Simulation summary

According to DD-r2SCAN, an Ag dopant on a Ga site in wurtzite GaN in P63mc (net spin 2 μB at charge 0 and 1 μB at charge -1) has a mass-weighted displacement ΔQ between the charge states (0/-1) of 1.36 amu^½ Å and a largest displacement of an atom between the charge states (0/-1) of 0.07 Å.

At the hybrid DFT (HSE06) level, interstitial Ag in monoclinic HfO2 in P21/c (net spin 0 μB at charge +3 and 1 μB at charge +2) shows a mass-weighted displacement ΔQ between the charge states (+3/+2) of 2.07 amu^½ Å and a largest displacement of an atom between the charge states (+3/+2) of 0.12 Å.

At the DFT (r2SCAN) level, Pt on Si's site in β-Si3N4 in P63/m (net spin 1 μB at charge -3 and 0 μB at charge -4) (remark: an unsure charge correction) shows a mass-weighted displacement ΔQ between the charge states (-3/-4) of 4.29 amu^½ Å and a largest displacement of an atom between the charge states (-3/-4) of 0.27 Å.

At the DD-r2SCAN level, an O dopant on a C site in 4H-SiC (on the quasi-cubic site of C, net spin 1 μB at charge +1 and 0 μB at charge 0, in a metastable form at charge +1) shows a mass-weighted displacement ΔQ between the charge states (+1/0) of 4.08 amu^½ Å and a largest displacement of an atom between the charge states (+1/0) of 0.58 Å.

At the DD-r2SCAN level, an Os dopant on an Al site in alpha-Al2O3 (net spin 1 μB at charge -2 and 0 μB at charge -3) (remark: one charge is never the lowest (negative U)) shows a mass-weighted displacement ΔQ between the charge states (-2/-3) of 7.04 amu^½ Å and a largest displacement of an atom between the charge states (-2/-3) of 0.78 Å.

At the DFT (r2SCAN) level, C on a lattice site complexed with Au on a lattice site in diamond cubic Si (net spin 1 μB at charge 0 and 2 μB at charge -1) (remark: the spin is unsure) shows a mass-weighted displacement ΔQ between the charge states (0/-1) of 1.25 amu^½ Å and a largest displacement of an atom between the charge states (0/-1) of 0.08 Å.

According to hybrid DFT (HSE06), a Ti interstitial in Ge-I (net spin 2 μB at charge +2 and 3 μB at charge +1) has a mass-weighted displacement ΔQ between the charge states (+2/+1) of 1.47 amu^½ Å and a largest displacement of an atom between the charge states (+2/+1) of 0.08 Å.

According to DD-r2SCAN, the O self-interstitial complexed with a H interstitial in InGaZnO4 in P2/m (with its cations ordered, net spin 1 μB at charge 0 and 0 μB at charge -1) (remark: one charge is never the lowest (negative U)) has a mass-weighted displacement ΔQ between the charge states (0/-1) of 6.09 amu^½ Å and a largest displacement of an atom between the charge states (0/-1) of 0.59 Å.

According to DD-r2SCAN, W on Ga's site in β-Ga2O3 in C2/m (on the Ga site with 6 O neighbours at a mean 2.00 Å, net spin 1 μB at charge +2 and 2 μB at charge +1) has a mass-weighted displacement ΔQ between the charge states (+2/+1) of 1.76 amu^½ Å and a largest displacement of an atom between the charge states (+2/+1) of 0.13 Å.

At the hybrid DFT (HSE06) level, interstitial O near the a-HfO2/a-In3GaZn2O8 interface (1.8 Å into the amorphous In3GaZn2O8 from interface 1, bonded to 1 Hf + 1 O at charge +2, bonded to 1 Hf + 2 Zn at charge -2) (remark: one site in one model; a metastable level; the glass itself may hold the carrier; its depth differs with its charge; this method missed its lab check; includes rebonding) shows a mass-weighted displacement ΔQ between the charge states (0/-1) of 12.6 amu^½ Å.

At the DD-r2SCAN level, a Pd dopant on a Si site in alpha-quartz SiO2 (net spin 2 μB at charge 0 and 1 μB at charge -1, in a metastable form at charge -1) (remark: the spin is unsure; a lower state was found) shows a mass-weighted displacement ΔQ between the charge states (0/-1) of 3.71 amu^½ Å and a largest displacement of an atom between the charge states (0/-1) of 0.31 Å.

At the hybrid DFT (HSE06) level, interstitial H near the interface of SiO2 on Si(110) (5.2 Å into the amorphous SiO2 from interface 2, bonded to 1 O at charge +1, bonded to 1 Si at charge -1) (remark: one site in one model; one charge is only metastable; its depth differs with its charge; this method missed its lab check; includes rebonding) shows a mass-weighted displacement ΔQ between the charge states (+1/-1) of 5.4 amu^½ Å.

At the hybrid DFT (HSE06) level, P on Ga's site in zinc-blende GaAs in F-43m (net spin 1 μB at charge +1 and 0 μB at charge 0, in a metastable form at charge 0) (remark: the same atoms are lower as another defect) shows a mass-weighted displacement ΔQ between the charge states (+1/0) of 2.00 amu^½ Å and a largest displacement of an atom between the charge states (+1/0) of 0.08 Å.

At the hybrid DFT (HSE06) level, an O vacancy near the interface of HfO2/SiO2 on Si(001) (2.2 Å into the amorphous SiO2 from interface 4, the lower (001) face of Si against SiO2, at a site bonded to 2 Si) (remark: one site in one model; one charge is only metastable; this method missed its lab check; includes rebonding) shows a mass-weighted displacement ΔQ between the charge states (+1/0) of 11.8 amu^½ Å.

At the HISS level, a N vacancy in wurtzite AlN (net spin 0 μB at charge -1 and 1 μB at charge -2) (remark: the spin is unsure) shows a mass-weighted displacement ΔQ between the charge states (-1/-2) of 3.06 amu^½ Å and a largest displacement of an atom between the charge states (-1/-2) of 0.30 Å.

At the DD-r2SCAN level, Pt on Hf's site in HfZrO4 in Pc (net spin 1 μB at charge -3 and 0 μB at charge -4) (remark: it has rearranged away from the named sites; one charge is never the lowest (negative U)) shows a mass-weighted displacement ΔQ between the charge states (-3/-4) of 13.01 amu^½ Å and a largest displacement of an atom between the charge states (-3/-4) of 0.85 Å.

According to hybrid DFT (HSE06), a Si vacancy in sinoite (Si2N2O) (net spin 0 μB at charge 0 and 1 μB at charge -1, in a metastable form at charge -1) (remark: one charge is never the lowest (negative U)) has a mass-weighted displacement ΔQ between the charge states (0/-1) of 1.33 amu^½ Å and a largest displacement of an atom between the charge states (0/-1) of 0.12 Å.